Crystal & Theory & Closest C(ads)–Ir(surf) contact [Å] & Longest C–C bond in the adsorbed species [Å] \\
\hline
c-CCCHCHCHCH/Ir(111) & rev-vdW-DF2 & 2.04 & 1.43 \\